low-density a-InGaZnO$_{4}$ model with ρ = 5.53 g·cm⁻³, Zn atom (bonded to 4 O; to 5 O without the defect; 3.98 Å from the defect) at an O vacancy holding one H (charge +1; as H on metal; the missing O was bonded to 1 Ga and 2 Zn; nearest metals Ga at 1.7 Å, Zn at 1.8 Å, Zn at 2.4 Å, Zn at 3.3 Å and Zn at 3.4 Å) | DFT-r2SCAN (remark: such values missed their lab check; a learned potential made the glass; the sign means little, as η is near 1) | ⁶⁷Zn C_Q 21.9 MHz | electric field gradient asymmetry parameter 0.97